IrLaAs (I4_1md, no. 109)
functional: revTPSS
volume: 21.7 Å³ per atom

Zn3La2P4 (P2_1/m, no. 11)
functional: r2SCAN+rVV10
volume: 20.4 Å³ per atom

Mn7Ir4Ga (I-4m2)
functional: DFT (r2SCAN)
volume: 13.9 Å³ per atom

NiTi6N7 (R-3)
functional: DFT (r2SCAN)
volume: 9.4 Å³ per atom